Simulation summary

Compound & Space group & Theory & Remark & Formation energy [eV per atom] & experimental value \\
\hline
In$_6$S$_2$Te$_7$ & C2/m, No. 12 & DFT-LDA & doubtful: it relaxed to a cell whose proportions differ from the given one's by over 8% & -0.35 & - \\
O$_6$Y$_2$Zn$_3$ & R3m, No. 160 & rMS-RPBEl & doubtful: it includes the strain energy of another functional's geometry & -2.11 & - \\
BePb$_3$S$_2$Se$_2$ & R3m, No. 160 & HSE06 hybrid DFT & doubtful: it includes the strain energy of another functional's geometry & -0.41 & - \\
AsCoNi & P$\bar{6}$2m, No. 189 & TPSS & doubtful: it includes the strain energy of another functional's geometry & -0.16 & - \\
In$_3$O$_2$Y$_9$ & P$\bar{3}$m1, No. 164 & optB88-vdW & doubtful: it includes the strain energy of another functional's geometry & -1.20 & - \\
As$_2$Ba$_3$Cr$_2$O$_5$Sc$_2$ & I4/mmm, No. 139 & SOGGA & doubtful: it includes the strain energy of another functional's geometry & -2.25 & - \\
GaSiZr$_6$ & P$\bar{6}$m2, No. 187 & SCAN & doubtful: it includes the strain energy of another functional's geometry & -0.37 & - \\
Br$_2$HIn & I4/mcm, No. 140 & DFT-LDA & doubtful: it relaxed to a cell whose proportions differ from the given one's by over 8% & -0.68 & - \\
GaMgTi$_2$ & I$\bar{4}$m2, No. 119 & DFT (PBEsol) & - & -0.10 & - \\
Sc2PSb & P63/mmc & TM & - & -1.25 & - \\
KNbN2 & Fd-3m & mBEEF & - & -0.92 & - \\
Ga$_7$N$_5$P$_2$ & I$\bar{4}$m2, No. 119 & DFT (PBEsol) & - & -0.38 & - \\
Co2TaAl & P4/mmm & RPA@r2SCAN & - & -0.30 & - \\
Co$_4$CuTi & F$\bar{4}$3m, No. 216 & r2SCAN-L & doubtful & -0.10 & - \\
HfPdNiAl & P-3m1 & SevenNet-0 (machine-learned potential) & - & -0.74 & - \\
MoNb & Cmmm, No. 65 & PET-OMAD-S (machine-learned potential) & - & -0.06 & - \\
As$_7$BiSe$_{12}$ & Pm, No. 6 & r2SCAN+D3(BJ)+SOC & doubtful: it includes the strain energy of another functional's geometry & -0.12 & - \\
As$_3$FeO$_7$ & C222$_1$, No. 20 & r2SCAN meta-GGA & not the ground state; doubtful: it relaxed to a cell whose proportions differ from the given one's by over 8% & -1.08 & - \\
Cd$_6$Se$_5$SnTe$_2$ & R3m, No. 160 & PET-MAD-S 1.6 (machine-learned potential) & - & -0.61 & - \\
AgCNO & P2$_1$/m, No. 11 & RPA@r2SCAN & - & -0.21 & formation enthalpy = -22.8 kcal/mol (cyanate, 298 K) \\
AsBa$_2$BiZn & Cmc2$_1$, No. 36 & DFT (PBEsol) & - & -0.82 & - \\
P$_2$Ta & P6/mmm, No. 191 & MS1 & - & 0.42 & - \\
B$_2$GaInN$_4$ & P3m1, No. 156 & DFT-LDA & - & -0.40 & - \\
O$_6$Sb$_2$Te & Ccce, No. 68 & SevenNet-l3i5 (machine-learned potential) & - & -0.97 & - \\
AgInSn & R3m, No. 160 & PET-OMAD-S (machine-learned potential) & doubtful: it relaxed to a cell whose proportions differ from the given one's by over 8% & 0.05 & - \\
LiLaTe2 & R-3m & r2SCAN meta-GGA & - & -1.60 & - \\
Br$_6$CsGa & P1, No. 1 & WC & doubtful: it includes the strain energy of another functional's geometry & -1.07 & - \\
Ag$_2$Bi$_2$Pb$_2$S$_3$Se$_3$ & Pm, No. 6 & MACE-MPA-0 (machine-learned potential) & - & -0.33 & - \\
AsIn$_4$NP$_2$ & Pmm2, No. 25 & PET-MAD-S 1.6 (machine-learned potential) & - & -0.23 & - \\
BiIn$_3$Te$_4$ & I4/mmm, No. 139 & PET-MAD-S 1.6 (machine-learned potential) & - & -0.35 & - \\
Cd$_2$Sn$_2$Sr & P2$_1$/m, No. 11 & DFT (PBEsol) & - & -0.37 & - \\
AgHfTi & I4mm, No. 107 & vdW-DF & doubtful: it includes the strain energy of another functional's geometry & -0.05 & - \\